Simulation summary

When an O atom (bonded to 1 In and 2 Ga; 2.59 Å from the defect) at an O vacancy holding one H (charge -1; as H on metal; the missing O was bonded to 2 Ga and 2 Zn; nearest metals Zn at 1.3 Å, Zn at 1.6 Å, Ga at 2.3 Å, In at 2.8 Å and Ga at 3.2 Å) in amorphous InGaZnO$_{4}$ quenched at 3 K/ps is calculated with LAK on r2SCAN geometries (remark: such values missed their lab check; a learned potential made the glass; it may ionize in a larger cell; metals trap two of the electrons, and in HSE06 such forms are almost never as stable as charge +1), the quadrupole coupling C_Q of ¹⁷O is 4.58 MHz.